First-principles data

Crystal, Space group, System, Functional, Unit-cell edge length a [Å], Lattice constant c [Å], Mean dopant–neighbour distance over the 4 closest atoms [Å], Volume change per atom [%]
Ga2AlP2As, P3m1, "substitutional Sn impurity at the P site (site 3 of 4), 1 in every 12 substituted", r2SCAN meta-GGA, 3.932, 19.32, 2.567, 2.111